Calculated properties

* Nb$_{3}$Mo$_{2}$Ru (space group P$\bar{3}$m1): r2SCAN, from the optical spectrum ħω_p (Drude) 6.02 eV
* K$_{2}$AuGa (space group R3m): r2SCAN, from the optical spectrum ħω_p (Drude) 4.75 eV
* MnFeCo$_{6}$ (space group Amm2): r2SCAN, from the optical spectrum ħω_p (Drude) 6.65 eV
* Sc$_{3}$Mg$_{4}$Al (space group Im$\bar{3}$m): r2SCAN, from the optical spectrum ħω_p (Drude) 3.73 eV
* NaBa2O (space group Cmme): r2SCAN, from the optical spectrum ħω_p (Drude) 2.41 eV
* TmPd2Si (space group Pnma): r2SCAN, from the optical spectrum ħω_p (Drude) 2.59 eV
* Hf$_{3}$SiN (space group Cmcm): r2SCAN, from the optical spectrum ħω_p (Drude) 3.57 eV
* Hf$_{2}$Sn (space group P6$_{3}$/mmc): r2SCAN, from the optical spectrum ħω_p (Drude) 2.63 eV